{"formula": "monoclinic HfO2", "sg": "P21/c, No. 14", "case": "P-on-O substitution (P_O), on the O site with 4 Hf neighbours at a mean 2.20 Å, net spin 0 μB at charge +5 and 1 μB at charge +4, in a metastable form at charge +5", "xc": "r2SCAN", "remark": "it has rearranged away from the named sites; one charge is never the lowest (negative U); an unsure charge correction; this method missed its lab check", "E(4+/5+) - E_VBM [eV]": 1.29, "E_CBM - E(4+/5+) [eV]": 3.30}